Compound & Space group & Case & Functional & Remark & Result \\
\hline
Fe3As & Pm-3n & arsenic-site lead, 1 of 8 replaced & optB88-vdW & - & density of states within about 0.4 eV of the Fermi level 0.746 states/eV per atom; spin polarisation near the Fermi level -31.90 %; net spin moment of the cell 53.84 μB; largest spin moment on one atom 2.255 μB \\
LaRuIrAs2 & I-4m2 & - & rVV10+SOC & - & density of states within about 0.4 eV of the Fermi level 0.608 states/eV per atom \\
FeB-type MnB & - & - & DFT (r2SCAN) & - & density of states within about 0.4 eV of the Fermi level 0.283 states/eV per atom; spin polarisation near the Fermi level 4.48 %; largest spin moment on one atom 2.209 μB \\
RuIr6Ni & P4/mmm & - & AM05 & - & density of states within about 0.4 eV of the Fermi level 1.064 states/eV per atom \\
NaCl-type InAs & - & - & MS-PBEl & - & density of states within about 0.4 eV of the Fermi level 0.550 states/eV per atom \\
MgZr2Sn & I4/mmm & neutral magnesium-on-zirconium antisite, 36-atom host supercell & r2SCAN+SOC & - & density of states within about 0.4 eV of the Fermi level 0.628 states/eV per atom \\
Y3PtAl3Ge2 & P-62m & neutral interstitial oxygen atom, 27-atom host supercell & DFT (r2SCAN) & - & density of states within about 0.4 eV of the Fermi level 0.358 states/eV per atom \\
Nb3Mo13 & Pm-3m & neutral Nb vacancy, 32-atom cell & vdW-DF2 & - & density of states within about 0.4 eV of the Fermi level 0.689 states/eV per atom \\
Pt2NiCu5 & Pbam & neutral Cu vacancy (site 2 of 3), 32-atom cell & vdW-DF2 & - & density of states within about 0.4 eV of the Fermi level 0.753 states/eV per atom \\
ScAuSi & P-6m2 & - & DFT (PBEsol) & doubtful: the average over energy may be far from the value at the Fermi level itself, and can even change the other way & density of states within about 0.4 eV of the Fermi level 0.370 states/eV per atom \\
MgZr5In6 & P-1 & neutral In interstitial, 24-atom cell & DFT (LDA) & - & density of states within about 0.4 eV of the Fermi level 0.577 states/eV per atom \\
La3Bi2S & P-3m1 & - & DFT (LDA) & - & density of states within about 0.4 eV of the Fermi level 0.351 states/eV per atom \\
CrSnO4 & I-4m2 & neutral chromium self-interstitial, 30-atom host supercell & hybrid DFT (HSE06) & - & density of states within about 0.4 eV of the Fermi level 0.061 states/eV per atom; spin polarisation near the Fermi level 100 %; net spin moment of the cell 16 μB; largest spin moment on one atom 2.479 μB \\
Ta2Pd3 & I4/mmm & - & r2SCAN+SOC & - & density of states within about 0.4 eV of the Fermi level 0.658 states/eV per atom \\
LaZrGe & I4/mmm & - & r2SCAN+SOC & - & density of states within about 0.4 eV of the Fermi level 1.185 states/eV per atom \\
Cu2ZnSnSe3Te & Cm & tellurium-site arsenic, 1 of 4 replaced & DFT (PBEsol) & - & density of states within about 0.4 eV of the Fermi level 0.259 states/eV per atom \\
MgPd14Sb & P4/mmm & palladium-site cadmium (site 1 of 5), 1 of 28 replaced & DFT (PBEsol) & - & density of states within about 0.4 eV of the Fermi level 1.052 states/eV per atom \\
Pd6AuCu2Sn3 & Pmmm & - & MS0 & - & density of states within about 0.4 eV of the Fermi level 0.421 states/eV per atom \\
Pd2AuCu9 & P4/mmm & - & hybrid DFT (HSE06) & - & density of states within about 0.4 eV of the Fermi level 0.203 states/eV per atom \\
CaNb11Au4 & C2 & mid pair & r2SCAN+SOC & - & density of states within about 0.4 eV of the Fermi level 0.954 states/eV per atom \\
A15 Mo3Sn & Pm-3n & Ga substituting for Sn, 1 in 8 & r2SCAN+SOC & - & density of states within about 0.4 eV of the Fermi level 0.540 states/eV per atom \\
Sc5CSe4 & I4/m & selenium-site phosphorus, 1 of 12 replaced & r2SCAN+SOC & - & density of states within about 0.4 eV of the Fermi level 0.438 states/eV per atom \\
ScHf2NbCo8 & R3m & Ir substituting for Co (site 2 of 4), 1 in 24 & DFT (r2SCAN) & - & density of states within about 0.4 eV of the Fermi level 1.230 states/eV per atom \\
TiNi12 & I4/mmm & - & N12 & - & density of states within about 0.4 eV of the Fermi level 1.669 states/eV per atom; spin polarisation near the Fermi level -31.32 %; largest spin moment on one atom 0.396 μB \\